Computed values

According to r2SCAN, D019 Zr$_{3}$Al has a shear modulus G of 49 GPa and an elastic modulus of 126 GPa. In experiments on Zr3Al (L1_2, Pm-3m), the Young's modulus is 135 GPa.

According to r2SCAN+U, Y$_{7}$Ni$_{4}$ScF$_{32}$ (Cm) has a bulk modulus of 81 GPa.

According to r2SCAN, CdZn$_{2}$S$_{3}$ (Cc) has a formation energy per atom of -0.91 eV/atom.

According to r2SCAN, Ca$_{3}$Ni$_{3}$Cu (Cmcm) has a mass per unit volume of 4.47 g/cm^3, a signed distance to the hull of all other phases (positive above) of 24 meV per atom, an energy of cohesion of 3.53 eV/atom and a density of states at the Fermi level of 0.64 per eV per atom.